1. Ag3Nb4 in P6/mmm: RPA@r2SCAN E_form 0.31 eV atom⁻¹
2. Co2Fe3 in P-3m1: GGA-PBEsol net magnetic moment μ 2.27 Bohr magnetons per atom
3. Zr2TiC2 in Immm: HSE near-Fermi-level density of states (DOS, window half-width ≈ 0.2 eV) 0.392 states/eV per atom, G_Hill 112.0 GPa, aggregate Young's modulus Y (VRH) 277.7 GPa, Poisson's ratio νH in the Hill approximation 0.239, longitudinal acoustic velocity (polycrystalline average) 7.420 km s⁻¹, aggregate shear-wave velocity VS 4.345 km s⁻¹
4. Ta3NiO8 in Cm: r²SCAN near-Fermi-level density of states (DOS, window half-width ≈ 0.4 eV) 0.191 states/eV per atom, spin polarization around the Fermi energy -32.07 %, max. atomic spin moment ms 1.668 μ_B